Simulation summary

copper indium oxide (CuInO2) (Pna21) by PBE+U (remark: doubtful: it includes the strain energy of another functional's geometry) -> energy per atom referenced to the P4mm structure -167.0 meV atom⁻¹
cubic perovskite lead(II) titanate, started as Pmmm by WC (remark: doubtful: it includes the strain energy of another functional's geometry) -> energy per atom referenced to the P4mm structure -5.44 meV atom⁻¹